crystal & symmetry & case & theory & remark & result \\
\hline
bond scission of adsorbed CH3CCHC that gives CH2CCHC* and H* on ruthenium (10-15) & - & - & harmonic transition-state theory on rev-vdW-DF2 & this method missed its lab check on barriers & log10 of the forward rate constant in s⁻¹ (200 °C) 8.6; log10 of the forward rate constant in s⁻¹ (300 °C) 9.3; log10 of the forward rate constant in s⁻¹ (400 °C) 9.7; log10 of the backward rate constant in s⁻¹ (300 °C, per site at unit coverages) 7.7 \\
gas-phase reaction Ti(SiMe3)(NMe2)3 → Ti(NMe2)3 + SiMe3 & - & - & r2SCAN-D4//PBE0-D3(BJ) & not checked against measurements & bond dissociation enthalpy at 298 K 223.9 kJ/mol \\
bond scission of adsorbed Rh(CH2CHCHCH2) that gives Rh(CH2CHCHCH)* and H* on rhodium (111) & - & - & rev-vdW-DF2 & this method missed its lab check & activation barrier from the adsorbed reactant 0.44 eV \\
PtSi & Pnma & Pt vacancy & RPBE + dilute-defect thermodynamics & not checked against measurements; the crystal distorts easily, so it may depend on the cell & effective formation energy at low temperature (stoichiometric crystal) 0.29 eV \\
wz-AlN with a cation-site In concentration of 8.33% & - & (0001) film at +2% biaxial strain, one quasi-random Al44In4N48 cell & DFT (LDA) & the same calculation in r2SCAN+rVV10 missed its lab check & optical permittivity perpendicular to c 4.73; optical permittivity along c 4.90 \\
amorphous InGaZnO4 (cooled at 3 K/ps) & - & O atom (bonded to 1 In, 1 Ga and 1 Zn; 3.91 Å from the defect) (the higher in coupling of 2 such) at an O vacancy (charge +2; the missing O was bonded to 2 In and 1 Zn; nearest metals In at 2.2 Å, Zn at 2.5 Å, Ga at 2.9 Å, In at 3.4 Å and Zn at 3.5 Å) & LAK on r2SCAN geometries & such values missed their lab check; a learned potential made the glass & quadrupole coupling C_Q of ¹⁷O 4.58 MHz \\
gaseous GaEt3⁺ & - & doublet, cation of: triethylgallium (TEGa) & ωB97X-D3(BJ) & - & shortest Ga-C distance (center to ligand) 1.941 Å; longest Ga-C distance (center to ligand) 2.288 Å; smallest C-Ga-C angle 103 degrees; largest C-Ga-C angle 152 degrees \\
beta-Si3N4 & P63/m & S on N's site, on the N site with 3 Si neighbours at a mean 1.73 Å, net spin 0 μB at charge +1 and 1 μB at charge 0 & DFT-r2SCAN & one charge is never the lowest (negative U) & mass-weighted displacement ΔQ between the charge states (+1/0) 4.88 amu^½ Å; largest displacement of an atom between the charge states (+1/0) 0.84 Å \\
vapor-phase conversion of CuI and SiH2Cl2 into CuCl and SiH2ClI by exchange of ligands & - & - & transition-state theory with Eckart tunneling on PBE0-D3(BJ)//ωB97X-D3(BJ) & not checked against measurements & log10 of the rate constant in cm³ molecule⁻¹ s⁻¹ (100 °C, high-pressure limit) -17.4; log10 of the rate constant in cm³ molecule⁻¹ s⁻¹ (200 °C, high-pressure limit) -15.7; log10 of the rate constant in cm³ molecule⁻¹ s⁻¹ (300 °C, high-pressure limit) -14.8; log10 of the rate constant in cm³ molecule⁻¹ s⁻¹ (400 °C, high-pressure limit) -14.5 \\
tungsten disilicide & I4/mmm, tetragonal & W-site Mg at a (110) planar stacking fault (SF), with a shift of 1/4[1-11] & DFT-r2SCAN & - & Bader charge of Mg (on the site nearest the fault plane) 1.64 e; distance from Mg to its nearest atom (on the site nearest the fault plane) 2.589 Å; Bader charge of Mg (far from the fault) 1.63 e; distance from Mg to its nearest atom (far from the fault) 2.637 Å; relaxation volume (far from the fault) 5.1 Å³ \\
excess La atom in non-crystalline LaAlO3 & - & charge +2, mean over cells' lowest sites & DFT-r2SCAN & this method missed its lab check; a learned potential made the glass; charge or spin leaves the guest in some cells & distance from La to its nearest atom 2.26 Å \\
interstitial H near the a-Al2O3/a-InGaZnO4 interface & - & 1.7 Å into the amorphous InGaZnO4 from interface 1, bonded to 1 O at charge +1, bonded to 1 Ga + 1 In at charge -1 & DFT-HSE06 & one site in one model; one charge is only metastable; its depth differs with its charge; this method missed its lab check & transition level above valence band of amorphous InGaZnO4 (+1/-1) 3.77 eV; transition level below conduction band of amorphous InGaZnO4 (+1/-1) -1.15 eV; transition level above valence band of amorphous Al2O3 (+1/-1) 3.37 eV; transition level below conduction band of amorphous Al2O3 (+1/-1) 2.07 eV \\
Cl on O's site in amorphous In-Zn oxide (In:Zn = 1:2) & - & at an O site originally bonded to Zn at 1.92 Å, Zn at 1.99 Å, Zn at 2.08 Å, In at 2.10 Å & HSE06 (relaxed in HSE06) & a learned potential made the glass; not checked against measurements; one site in one model; the ion has left its site, so it's more like an interstitial near a neutral vacancy; in a larger cell the conduction band may take its electrons & transition level below conduction band (+1/-1) -1.48 eV \\
CHCHNH2* → CHCHNH* + H* on Al/Ni-terminated NiAl(110) & - & - & optB88-vdW//rev-vdW-DF2 & the same calculation in rev-vdW-DF2 missed its lab check & activation barrier from the adsorbed reactant 0.62 eV \\
reaction Al(CH3)2(Cp)* → Al(CH3)2* + (Cp)* on Al/Sc-terminated Al3Sc(111) & - & - & harmonic transition-state theory on rev-vdW-DF2 & this method missed its lab check on barriers & log10 of the forward rate constant in s⁻¹ (200 °C) 10.8; log10 of the forward rate constant in s⁻¹ (300 °C) 11.2; log10 of the forward rate constant in s⁻¹ (400 °C) 11.4; log10 of the backward rate constant in s⁻¹ (300 °C, per site at unit coverages) 2.2; log10 of the reaction probability per collision from the gas (300 °C) 0.0 \\
a-In-Ga-O (cation ratio In:Ga = 1:5) & - & O atom (bonded to 3 Ga; to 4 Ga without the defect; 3.12 Å from the defect) at an O vacancy (charge +2; the missing O was bonded to 1 In and 3 Ga; nearest metals In at 2.0 Å, Ga at 2.2 Å, Ga at 2.4 Å, Ga at 2.8 Å and Ga at 3.3 Å) & HSE06 on r2SCAN geometries & such values missed their lab check; a learned potential made the glass; includes a lasting rearrangement of the glass; the sign means little, as η is near 1 & quadrupole coupling C_Q of ¹⁷O -4.36 MHz \\